Calculated properties

formula & symmetry & case & theory & remark & electron effective mass [m₀] \\
\hline
lanthanum yttrium oxide (La$_4$Y$_2$O$_9$) & C2/m & -0.75% biaxial strain in the (100) plane & GGA-PBEsol & - & 1.18 \\
strontium hafnium titanium oxide (Sr$_2$HfTiO$_6$) & Amm2 & -4.5% uniaxial strain along [010], other dimensions held & GGA-PBEsol & - & 1.24 \\
WMo3S6Se2 & Pm & -0.5% uniaxial strain along [010] & GLLB-SC & doubtful & 0.73 \\
PtO8ICl & R3 & - & r2SCAN+rVV10 & doubtful & 2.70 \\
CSi$_2$O$_6$ & C222 & - & GGA-PBE & - & 0.55 \\
yttrium niobium oxide (YNbO$_4$) & P-4m2 & - & revPBE & doubtful & 0.63 \\
indium scandium oxide (InScO$_3$) & P3m1 & - & mBJ & - & 0.52 \\
indium gallium aluminum antimonide (In$_2$GaAl$_2$Sb$_5$) & Cm & - & SCAN & - & 0.03 \\
magnesium cadmium zinc telluride (MgCd$_2$ZnTe$_4$) & Cm & +1% uniaxial strain along [001] & GGA-PBE & - & 0.09 \\
Sn3Ge2SiN8 & Pm & - & GGA-PBE & - & 0.19 \\
lead fluoride (PbF$_4$) & I4/mmm & at 2 GPa & r2SCAN+D3(BJ) & - & 0.60 \\
Pb$_{10}$S$_9$Se & C2/m & - & GGA-PBEsol & doubtful & 0.14 \\